First-principles data

PBEsol on r2SCAN geometries predicts that Si impurity in MoC (space group P-6m2, no. 187) (rich limits from the elemental reference phases or the onset of spontaneous vacancy formation, neglecting secondary compound phases) (remark: the same calculation in r2SCAN missed its lab check) has an equilibrium activation energy of diffusion by Mo vacancies, from its most stable site (Mo-rich) of 10.12 eV, an equilibrium activation energy of diffusion by C vacancies, from its most stable site (Mo-rich) of 3.87 eV, an equilibrium activation energy of diffusion by Mo vacancies, from its most stable site (C-rich) of 8.77 eV and an equilibrium activation energy of diffusion by C vacancies, from its most stable site (C-rich) of 4.32 eV.
PBEsol on r2SCAN geometries gives Cu impurity in Mo3Si (space group Pm-3n, no. 223) (rich limits from the elemental reference phases or the onset of spontaneous vacancy formation, neglecting secondary compound phases) (remark: the same calculation in r2SCAN missed its lab check; this route is in doubt) an equilibrium activation energy of diffusion by Mo vacancies, from its most stable site (Mo-rich) of 5.86 eV and an equilibrium activation energy of diffusion by Mo vacancies, from its most stable site (Si-rich) of 3.53 eV.
PBEsol on r2SCAN geometries gives dissolved Hf in MoP (space group P-6m2) (rich limits set by the pure elements or spontaneous vacancies, ignoring other compounds) (remark: the same calculation in r2SCAN missed its lab check; this route is in doubt) an equilibrium activation energy of diffusion by Mo vacancies, from its most stable site (Mo-rich) of 6.53 eV and an equilibrium activation energy of diffusion by Mo vacancies, from its most stable site (P-rich) of 5.01 eV.